Computed values

At the r2SCAN+rVV10 level, Ca4AsSe2I (space group P2/m) shows an energy separation between the two highest valence bands of 0.25 eV.
According to r2SCAN, As2Cs3F9 (space group No. 164) has an energy separation between the two highest valence bands of 2.80 eV.